According to r²SCAN, SrBeSbF in P4/nmm, tetragonal has a net spin moment of 0.00 μB/atom.

At the r²SCAN level, Ti₂Al₄C₅ in R-3m, rhombohedral shows a net spin moment of 0.00 μB/atom.

According to r2SCAN+rVV10, Ba3PdO4 in Cmcm has a net spin moment of 0.00 μB/atom.

At the r²SCAN level, Y4C7 in P21/c shows a net spin moment of 0.00 μB/atom.